We ran DFT-r2SCAN on Ba<sub>2</sub>ScO<sub>4</sub> [I4/mmm] and found that its E<sub>form</sub> is -3.00 eV/atom.